Calculated properties

Q: What does GGA-PBEsol give for a neutral O interstitial in Al4SiO8 in C2/m (26-atom cell, from the pure elements) (remark: doubtful: it includes the strain energy of another functional's geometry)?
A: The energy of formation is 1.91 eV.

Task: estimate the PET-OMat-S (machine-learned potential) result for V_Ga^{0} (site 2 of 2) in InGa2Al3N6 (indium gallium aluminum nitride) in #8 (36-atom cell, from the pure elements).
Answer: energy of formation 6.94 eV